Relaxed structures from a DFT study of NH2NH adsorbed on Ir(211) precovered with 1.6 (MeCp) per nm²

They can include metastable forms and reference structures, such as a clean host or a free molecule. Learned potentials proposed many of the starting structures, and made any amorphous part.

A slab (C18H24Ir120N2), relaxed in rev-vdW-DF2 with the first 60 atoms held:
164
Lattice="13.643 0 0 -2.7286 13.3674 0 0 0 25" pbc="T T F"
Ir 6.822 0 6
Ir -0.273 1.337 6
Ir 6.276 2.674 6
Ir -0.819 4.01 6
Ir 5.73 5.347 6
Ir -1.364 6.684 6
Ir 5.184 8.02 6
Ir -1.91 9.357 6
Ir 4.639 10.694 6
Ir -2.456 12.031 6
Ir 2.183 0.446 6.788
Ir 8.732 1.782 6.788
Ir 1.637 3.119 6.788
Ir 8.186 4.456 6.788
Ir 1.091 5.792 6.788
Ir 7.64 7.129 6.788
Ir 0.546 8.466 6.788
Ir 7.094 9.803 6.788
Ir 0 11.139 6.788
Ir 6.549 12.476 6.788
Ir 11.187 0.891 7.575
Ir 4.093 2.228 7.575
Ir 10.642 3.565 7.575
Ir 3.547 4.901 7.575
Ir 10.096 6.238 7.575
Ir 3.002 7.575 7.575
Ir 9.55 8.912 7.575
Ir 2.456 10.248 7.575
Ir 9.004 11.585 7.575
Ir 1.91 12.922 7.575
Ir 0 0 8.363
Ir 6.549 1.337 8.363
Ir -0.546 2.674 8.363
Ir 6.003 4.01 8.363
Ir -1.091 5.347 8.363
Ir 5.457 6.684 8.363
Ir -1.637 8.02 8.363
Ir 4.912 9.357 8.363
Ir -2.183 10.694 8.363
Ir 4.366 12.031 8.363
Ir 9.004 0.446 9.151
Ir 1.91 1.782 9.151
Ir 8.459 3.119 9.151
Ir 1.364 4.456 9.151
Ir 7.913 5.792 9.151
Ir 0.819 7.129 9.151
Ir 7.367 8.466 9.151
Ir 0.273 9.803 9.151
Ir 6.822 11.139 9.151
Ir -0.273 12.476 9.151
Ir 4.366 0.891 9.938
Ir 10.914 2.228 9.938
Ir 3.82 3.565 9.938
Ir 10.369 4.901 9.938
Ir 3.274 6.238 9.938
Ir 9.823 7.575 9.938
Ir 2.729 8.912 9.938
Ir 9.277 10.248 9.938
Ir 2.183 11.585 9.938
Ir 8.732 12.922 9.938
Ir 13.345 1.327 10.732
Ir 6.252 2.658 10.723
Ir 12.798 4.005 10.72
Ir 5.7 5.342 10.719
Ir 12.254 6.674 10.711
Ir 5.155 8.023 10.712
Ir 11.708 9.36 10.718
Ir 4.615 10.695 10.725
Ir 11.166 12.03 10.723
Ir 4.072 13.365 10.729
Ir 2.169 0.434 11.48
Ir 8.718 1.767 11.478
Ir 1.621 3.104 11.454
Ir 8.155 4.443 11.459
Ir 1.063 5.78 11.452
Ir 7.606 7.124 11.455
Ir 0.513 8.466 11.456
Ir 7.064 9.809 11.457
Ir -0.029 11.147 11.481
Ir 6.53 12.483 11.479
Ir 11.192 0.884 12.291
Ir 4.103 2.229 12.331
Ir 10.652 3.555 12.284
Ir 3.549 4.896 12.295
Ir 10.099 6.247 12.256
Ir 2.999 7.558 12.273
Ir 9.55 8.919 12.254
Ir 2.466 10.264 12.273
Ir 9.018 11.595 12.314
Ir 1.913 12.928 12.287
Ir 0.011 0.007 13.135
Ir 6.559 1.338 13.133
Ir -0.544 2.672 13.133
Ir 6.002 4.009 13.098
Ir 12.543 5.346 13.141
Ir 5.45 6.69 13.099
Ir 11.999 8.007 13.116
Ir 11.457 10.701 13.124
Ir 4.37 12.036 13.127
Ir 4.902 9.356 13.152
Ir 1.879 1.804 13.767
Ir 8.427 3.153 13.764
Ir 1.304 4.452 13.752
Ir 7.879 5.8 13.784
Ir 0.787 7.124 13.773
Ir 7.308 8.45 13.771
Ir 0.245 9.76 13.76
Ir 6.797 11.098 13.766
Ir 8.949 0.441 13.915
Ir -0.328 12.454 13.918
Ir 10.263 4.936 14.498
Ir 2.629 8.879 14.486
Ir 9.198 10.195 14.54
Ir 2.106 11.514 14.55
Ir 4.291 0.875 14.566
Ir 10.829 2.26 14.554
Ir 3.749 3.576 14.596
Ir 3.2 6.26 14.587
Ir 9.745 7.547 14.555
Ir 8.653 12.877 14.566
H 6.888 5.598 15.825
H -1.916 9.568 15.986
C 9.156 0.502 16.092
N 9.843 8.959 16.084
C -0.102 12.465 16.1
C 3.275 0.419 16.394
C 9.771 1.841 16.378
C 0.98 11.465 16.38
C 7.528 12.893 16.397
H 8.156 0.304 16.497
H -1.098 12.268 16.514
C 4.683 0.218 16.64
C 11.176 1.677 16.647
C 2.949 4.078 16.553
C 2.653 5.541 16.553
C 11.486 0.231 16.677
H 9.173 2.684 16.726
C 4.388 3.935 16.664
C 4.973 5.252 16.708
C 3.922 6.233 16.667
N 11.091 9.261 16.738
H 0.752 10.455 16.727
C 2.231 12.13 16.66
H 2.698 1.258 16.785
C 6.405 5.541 16.847
H 9.14 8.815 16.814
H 7.316 11.888 16.768
H 2.224 3.353 16.922
H 1.702 5.94 16.904
H 4.918 3.056 17.029
H 4.063 7.26 17.002
H 4.346 11.882 17.032
H 13.585 0.211 17.124
H 11.477 8.374 17.089
H 5.336 0.92 17.164
H 11.806 2.409 17.156
H 6.592 6.518 17.314
H 10.064 11.993 17.316
H 6.944 4.745 17.38
H 3.366 10.441 17.355
C 3.378 11.538 17.425
C 9.932 13.076 17.449
H 3.319 11.825 18.491
H 9.8 13.284 18.527

A slab (C18H24Ir120N2), relaxed in rev-vdW-DF2 with the first 60 atoms held:
164
Lattice="13.643 0 0 -2.7286 13.3674 0 0 0 25" pbc="T T F"
Ir 6.822 0 6
Ir -0.273 1.337 6
Ir 6.276 2.674 6
Ir -0.819 4.01 6
Ir 5.73 5.347 6
Ir -1.364 6.684 6
Ir 5.184 8.02 6
Ir -1.91 9.357 6
Ir 4.639 10.694 6
Ir -2.456 12.031 6
Ir 2.183 0.446 6.788
Ir 8.732 1.782 6.788
Ir 1.637 3.119 6.788
Ir 8.186 4.456 6.788
Ir 1.091 5.792 6.788
Ir 7.64 7.129 6.788
Ir 0.546 8.466 6.788
Ir 7.094 9.803 6.788
Ir 0 11.139 6.788
Ir 6.549 12.476 6.788
Ir 11.187 0.891 7.575
Ir 4.093 2.228 7.575
Ir 10.642 3.565 7.575
Ir 3.547 4.901 7.575
Ir 10.096 6.238 7.575
Ir 3.002 7.575 7.575
Ir 9.55 8.912 7.575
Ir 2.456 10.248 7.575
Ir 9.004 11.585 7.575
Ir 1.91 12.922 7.575
Ir 0 0 8.363
Ir 6.549 1.337 8.363
Ir -0.546 2.674 8.363
Ir 6.003 4.01 8.363
Ir -1.091 5.347 8.363
Ir 5.457 6.684 8.363
Ir -1.637 8.02 8.363
Ir 4.912 9.357 8.363
Ir -2.183 10.694 8.363
Ir 4.366 12.031 8.363
Ir 9.004 0.446 9.151
Ir 1.91 1.782 9.151
Ir 8.459 3.119 9.151
Ir 1.364 4.456 9.151
Ir 7.913 5.792 9.151
Ir 0.819 7.129 9.151
Ir 7.367 8.466 9.151
Ir 0.273 9.803 9.151
Ir 6.822 11.139 9.151
Ir -0.273 12.476 9.151
Ir 4.366 0.891 9.938
Ir 10.914 2.228 9.938
Ir 3.82 3.565 9.938
Ir 10.369 4.901 9.938
Ir 3.274 6.238 9.938
Ir 9.823 7.575 9.938
Ir 2.729 8.912 9.938
Ir 9.277 10.248 9.938
Ir 2.183 11.585 9.938
Ir 8.732 12.922 9.938
Ir 6.797 -0.001 10.722
Ir 13.344 1.329 10.717
Ir 6.252 2.674 10.723
Ir 12.795 4.011 10.727
Ir 5.706 5.338 10.725
Ir 12.259 6.676 10.72
Ir 5.154 8.015 10.725
Ir 11.712 9.35 10.721
Ir 4.612 10.682 10.718
Ir 11.162 12.031 10.713
Ir 7.067 9.794 11.449
Ir 2.158 0.438 11.453
Ir 8.702 1.791 11.489
Ir 1.614 3.118 11.451
Ir 8.161 4.441 11.483
Ir 1.069 5.799 11.476
Ir 7.617 7.116 11.454
Ir 0.521 8.455 11.485
Ir -0.023 11.127 11.463
Ir 6.52 12.476 11.455
Ir 11.194 0.906 12.279
Ir 4.097 2.198 12.294
Ir 10.64 3.574 12.285
Ir 3.554 4.916 12.279
Ir 10.108 6.242 12.31
Ir 2.994 7.583 12.284
Ir 9.554 8.908 12.255
Ir 2.462 10.25 12.326
Ir 9.009 11.58 12.258
Ir 1.918 12.916 12.277
Ir 13.638 0.007 13.148
Ir 6.548 1.341 13.096
Ir 13.088 2.673 13.119
Ir 5.999 4.015 13.149
Ir -1.088 5.344 13.126
Ir 5.454 6.69 13.136
Ir 12.002 8.014 13.117
Ir 4.912 9.355 13.147
Ir 11.454 10.703 13.123
Ir 4.375 12.02 13.101
Ir 8.992 0.402 13.763
Ir 1.872 1.78 13.772
Ir 1.331 4.411 13.754
Ir 7.873 5.823 13.765
Ir 7.308 8.463 13.772
Ir 0.237 9.831 13.773
Ir 6.796 11.121 13.773
Ir -0.325 12.473 13.756
Ir 8.41 3.11 13.922
Ir 0.754 7.109 13.903
Ir 10.841 2.172 14.55
Ir 3.711 3.546 14.491
Ir 9.734 7.6 14.544
Ir 8.644 12.851 14.497
Ir 4.294 0.918 14.637
Ir 10.289 4.925 14.554
Ir 3.185 6.177 14.55
Ir 2.63 8.897 14.57
Ir 9.191 10.253 14.557
Ir 2.159 11.618 14.572
H -1.833 9.176 15.986
C 8.647 3.164 16.109
C 0.933 7.094 16.078
N 9.838 8.993 16.083
C 5.83 0.578 16.246
H 6.761 1.137 16.176
H 5.209 12.12 16.34
C 9.747 2.18 16.397
C 9.276 4.497 16.392
C 2.032 6.113 16.37
C 1.552 8.426 16.377
C 3.086 12.457 16.352
H 7.655 2.983 16.542
H -0.069 6.887 16.477
C 10.685 4.325 16.637
C 1.694 12.101 16.603
C 3.664 0.015 16.652
C 4.585 1.114 16.736
C 10.988 2.877 16.655
H 1.817 5.097 16.707
C 3.264 6.807 16.667
C 2.954 8.253 16.657
N 11.103 9.22 16.736
H 0.949 9.258 16.74
H 9.539 1.176 16.774
H 8.688 5.34 16.758
H 9.135 8.852 16.814
H 4.273 10.696 16.797
H 2.607 0.08 16.906
C 4.317 11.786 16.894
H -0.528 2.754 16.973
H 4.402 2.107 17.144
H 11.324 5.054 17.138
H 5.379 6.704 17.061
H 11.104 10.194 17.069
H 3.571 8.958 17.215
H 1.383 11.248 17.212
H 12.241 1.239 17.289
H 4.514 5.17 17.305
C 12.183 2.333 17.382
C 4.439 6.26 17.425
H 4.451 12.051 17.96
H 12.13 2.597 18.454
H 4.344 6.493 18.501

A slab (C18H24Ir120N2), relaxed in rev-vdW-DF2 with the first 60 atoms held:
164
Lattice="13.643 0 0 -2.7286 13.3674 0 0 0 25" pbc="T T F"
Ir 6.822 0 6
Ir -0.273 1.337 6
Ir 6.276 2.674 6
Ir -0.819 4.01 6
Ir 5.73 5.347 6
Ir -1.364 6.684 6
Ir 5.184 8.02 6
Ir -1.91 9.357 6
Ir 4.639 10.694 6
Ir -2.456 12.031 6
Ir 2.183 0.446 6.788
Ir 8.732 1.782 6.788
Ir 1.637 3.119 6.788
Ir 8.186 4.456 6.788
Ir 1.091 5.792 6.788
Ir 7.64 7.129 6.788
Ir 0.546 8.466 6.788
Ir 7.094 9.803 6.788
Ir 0 11.139 6.788
Ir 6.549 12.476 6.788
Ir 11.187 0.891 7.575
Ir 4.093 2.228 7.575
Ir 10.642 3.565 7.575
Ir 3.547 4.901 7.575
Ir 10.096 6.238 7.575
Ir 3.002 7.575 7.575
Ir 9.55 8.912 7.575
Ir 2.456 10.248 7.575
Ir 9.004 11.585 7.575
Ir 1.91 12.922 7.575
Ir 0 0 8.363
Ir 6.549 1.337 8.363
Ir -0.546 2.674 8.363
Ir 6.003 4.01 8.363
Ir -1.091 5.347 8.363
Ir 5.457 6.684 8.363
Ir -1.637 8.02 8.363
Ir 4.912 9.357 8.363
Ir -2.183 10.694 8.363
Ir 4.366 12.031 8.363
Ir 9.004 0.446 9.151
Ir 1.91 1.782 9.151
Ir 8.459 3.119 9.151
Ir 1.364 4.456 9.151
Ir 7.913 5.792 9.151
Ir 0.819 7.129 9.151
Ir 7.367 8.466 9.151
Ir 0.273 9.803 9.151
Ir 6.822 11.139 9.151
Ir -0.273 12.476 9.151
Ir 4.366 0.891 9.938
Ir 10.914 2.228 9.938
Ir 3.82 3.565 9.938
Ir 10.369 4.901 9.938
Ir 3.274 6.238 9.938
Ir 9.823 7.575 9.938
Ir 2.729 8.912 9.938
Ir 9.277 10.248 9.938
Ir 2.183 11.585 9.938
Ir 8.732 12.922 9.938
Ir 13.346 1.331 10.72
Ir 6.245 2.667 10.719
Ir 12.798 3.997 10.709
Ir 5.701 5.35 10.713
Ir 12.254 6.685 10.713
Ir 5.16 8.021 10.726
Ir 11.71 9.357 10.723
Ir 4.617 10.691 10.729
Ir 11.164 12.022 10.731
Ir 4.068 13.352 10.722
Ir 8.152 4.449 11.45
Ir 2.167 0.431 11.454
Ir 8.699 1.769 11.457
Ir 1.609 3.107 11.452
Ir 1.059 5.791 11.457
Ir 7.61 7.134 11.456
Ir 0.513 8.474 11.485
Ir 7.074 9.808 11.479
Ir -0.013 11.128 11.481
Ir 6.532 12.459 11.479
Ir 11.198 0.875 12.277
Ir 4.095 2.223 12.295
Ir 10.64 3.574 12.263
Ir 3.547 4.884 12.273
Ir 10.098 6.252 12.253
Ir 3.009 7.589 12.274
Ir 9.556 8.926 12.315
Ir 2.458 10.252 12.285
Ir 9.008 11.584 12.288
Ir 1.918 12.922 12.329
Ir 6.544 1.333 13.094
Ir 13.089 2.669 13.144
Ir 6.001 4.02 13.097
Ir 12.547 5.333 13.099
Ir 12.002 8.027 13.104
Ir 4.912 9.363 13.121
Ir -2.172 10.704 13.136
Ir 4.376 12.031 13.134
Ir -2.728 13.366 13.135
Ir 5.456 6.683 13.155
Ir 8.965 0.482 13.76
Ir 1.851 1.78 13.752
Ir 8.43 3.125 13.784
Ir 1.331 4.45 13.774
Ir 7.875 5.776 13.769
Ir 0.79 7.084 13.764
Ir 7.356 8.43 13.773
Ir -0.304 12.497 13.769
Ir 0.218 9.784 13.924
Ir 6.764 11.127 13.912
Ir 10.812 2.237 14.495
Ir 10.308 4.861 14.537
Ir 3.177 6.204 14.487
Ir 2.652 8.84 14.55
Ir 4.296 0.903 14.595
Ir 3.75 3.588 14.586
Ir 9.757 7.511 14.554
Ir 9.202 10.223 14.571
Ir 2.112 11.571 14.564
Ir 8.637 12.954 14.554
H 7.44 2.932 15.804
C 0.455 9.804 16.104
C 6.961 11.189 16.087
H 12.202 5.647 16.161
N 10.784 7.158 16.241
H 11.653 7.712 16.249
N 11.18 5.759 16.254
C 1.534 8.799 16.381
C 8.074 10.228 16.399
C 1.112 11.123 16.396
C 7.559 12.537 16.369
H -0.537 9.626 16.539
H 5.963 10.982 16.491
C 3.506 1.408 16.554
C 3.213 2.872 16.555
C 2.52 10.915 16.636
C 8.965 12.394 16.646
H 9.676 0.008 16.705
C 4.945 1.262 16.659
C 5.533 2.578 16.7
C 4.484 3.561 16.662
H 1.306 7.788 16.727
C 2.789 9.458 16.657
C 9.29 10.952 16.682
C 6.966 2.865 16.831
H 7.876 9.221 16.773
H 0.54 11.963 16.793
H 2.78 0.685 16.927
H 2.264 3.272 16.911
H 5.475 0.382 17.022
H 4.63 4.589 16.995
H 4.904 9.194 17.021
H 10.855 5.32 17.123
H 11.397 10.891 17.108
H 3.18 11.614 17.155
H 9.58 13.134 17.162
H 7.509 2.061 17.35
H 7.16 3.838 17.303
H 3.915 7.762 17.351
C 3.935 8.859 17.419
H 10.53 9.359 17.444
C 10.457 10.454 17.481
H 3.883 9.149 18.485
H 10.346 10.757 18.538

A slab (C18H24Ir120N2), relaxed in rev-vdW-DF2 with the first 60 atoms held:
164
Lattice="13.643 0 0 -2.7286 13.3674 0 0 0 25" pbc="T T F"
Ir 6.822 0 6
Ir -0.273 1.337 6
Ir 6.276 2.674 6
Ir -0.819 4.01 6
Ir 5.73 5.347 6
Ir -1.364 6.684 6
Ir 5.184 8.02 6
Ir -1.91 9.357 6
Ir 4.639 10.694 6
Ir -2.456 12.031 6
Ir 2.183 0.446 6.788
Ir 8.732 1.782 6.788
Ir 1.637 3.119 6.788
Ir 8.186 4.456 6.788
Ir 1.091 5.792 6.788
Ir 7.64 7.129 6.788
Ir 0.546 8.466 6.788
Ir 7.094 9.803 6.788
Ir 0 11.139 6.788
Ir 6.549 12.476 6.788
Ir 11.187 0.891 7.575
Ir 4.093 2.228 7.575
Ir 10.642 3.565 7.575
Ir 3.547 4.901 7.575
Ir 10.096 6.238 7.575
Ir 3.002 7.575 7.575
Ir 9.55 8.912 7.575
Ir 2.456 10.248 7.575
Ir 9.004 11.585 7.575
Ir 1.91 12.922 7.575
Ir 0 0 8.363
Ir 6.549 1.337 8.363
Ir -0.546 2.674 8.363
Ir 6.003 4.01 8.363
Ir -1.091 5.347 8.363
Ir 5.457 6.684 8.363
Ir -1.637 8.02 8.363
Ir 4.912 9.357 8.363
Ir -2.183 10.694 8.363
Ir 4.366 12.031 8.363
Ir 9.004 0.446 9.151
Ir 1.91 1.782 9.151
Ir 8.459 3.119 9.151
Ir 1.364 4.456 9.151
Ir 7.913 5.792 9.151
Ir 0.819 7.129 9.151
Ir 7.367 8.466 9.151
Ir 0.273 9.803 9.151
Ir 6.822 11.139 9.151
Ir -0.273 12.476 9.151
Ir 4.366 0.891 9.938
Ir 10.914 2.228 9.938
Ir 3.82 3.565 9.938
Ir 10.369 4.901 9.938
Ir 3.274 6.238 9.938
Ir 9.823 7.575 9.938
Ir 2.729 8.912 9.938
Ir 9.277 10.248 9.938
Ir 2.183 11.585 9.938
Ir 8.732 12.922 9.938
Ir 6.793 0.007 10.718
Ir 13.344 1.337 10.724
Ir 6.258 2.671 10.724
Ir 12.801 4.006 10.728
Ir 5.704 5.339 10.732
Ir 12.255 6.671 10.725
Ir 5.157 8.009 10.717
Ir 11.709 9.352 10.715
Ir 4.609 10.685 10.719
Ir 11.161 12.029 10.71
Ir 2.152 0.447 11.455
Ir 8.705 1.789 11.482
Ir 1.616 3.126 11.474
Ir 8.17 4.442 11.48
Ir 1.077 5.779 11.479
Ir 7.621 7.113 11.454
Ir 0.52 8.452 11.458
Ir 7.06 9.794 11.456
Ir -0.029 11.131 11.452
Ir 6.515 12.476 11.459
Ir 11.197 0.902 12.283
Ir 4.104 2.246 12.28
Ir 10.643 3.573 12.29
Ir 3.547 4.907 12.287
Ir 10.11 6.235 12.317
Ir 3.004 7.576 12.322
Ir 9.549 8.903 12.253
Ir 2.458 10.246 12.292
Ir 9.01 11.581 12.255
Ir 1.915 12.904 12.278
Ir 6.542 1.339 13.144
Ir -0.544 2.678 13.126
Ir 6.008 4.015 13.131
Ir -1.081 5.347 13.131
Ir 5.461 6.685 13.141
Ir 12.001 8.017 13.127
Ir 4.909 9.346 13.106
Ir 11.448 10.7 13.122
Ir 4.36 12.031 13.093
Ir 10.908 13.362 13.136
Ir 8.985 0.401 13.762
Ir 1.88 1.741 13.759
Ir 7.879 5.823 13.766
Ir 0.782 7.154 13.765
Ir 7.309 8.458 13.773
Ir 0.214 9.804 13.752
Ir 6.791 11.12 13.785
Ir -0.303 12.47 13.773
Ir 8.405 3.101 13.909
Ir 1.305 4.437 13.911
Ir 4.261 0.863 14.491
Ir 9.737 7.596 14.543
Ir 8.647 12.85 14.495
Ir 10.839 2.164 14.551
Ir 3.737 3.499 14.561
Ir 10.285 4.912 14.568
Ir 3.193 6.229 14.557
Ir 2.651 8.925 14.594
Ir 9.19 10.246 14.556
Ir 2.112 11.609 14.589
H 5.798 10.958 15.821
H -1.826 9.113 16.015
C 8.618 3.121 16.089
C 1.505 4.476 16.085
N 9.838 8.99 16.085
C 9.704 2.128 16.376
C 2.587 3.477 16.382
C 9.254 4.447 16.393
C 2.146 5.801 16.376
H 7.618 2.915 16.488
H 0.502 4.296 16.491
C 3.55 5.606 16.64
C 1.856 9.434 16.553
C 1.568 10.899 16.555
H 9.479 1.117 16.723
H 2.356 2.469 16.732
C 10.946 2.804 16.667
C 3.83 4.154 16.67
C 10.659 4.257 16.652
H 1.559 6.64 16.748
N 11.097 9.225 16.744
C 3.294 9.284 16.659
C 3.887 10.598 16.706
C 2.841 11.584 16.667
H 8.672 5.291 16.765
H 9.132 8.847 16.813
C 5.32 10.878 16.844
H 1.13 8.714 16.931
H 0.623 11.306 16.915
H 3.82 8.404 17.025
H 11.12 10.218 17.015
H 2.987 12.611 17.002
H 13.061 2.564 17.052
H 5.918 4.1 17.172
H 11.298 4.978 17.166
H 4.2 6.31 17.163
H 5.094 2.523 17.304
H 5.515 11.842 17.335
H 12.086 1.116 17.364
C 12.092 2.213 17.437
H 5.858 10.066 17.354
C 4.979 3.605 17.463
H 12.026 2.499 18.503
H 4.821 3.789 18.542
